Compound & Case & Method & Result \\
\hline
180° ferroelectric domain wall lying in the (10-10) plane of wurtzite Ga$_{0.870}$Sc$_{0.130}$N & zigzag inversion domain boundary (IDB*), single random configuration of 216 sites & r2SCAN+rVV10 & single-domain lattice constant a 3.221 angstrom; c-axis lattice constant of the single-domain state 5.196 angstrom \\
Σ39 (111) twist grain boundary in fcc Rh & - & r²SCAN & shortest Rh-Rh contact 2.47 angstrom \\